PBEsol predicts that the (10-10) surface of FePd [P63/mmc] (7.0 Å film) has an electron work function of 5.0 eV.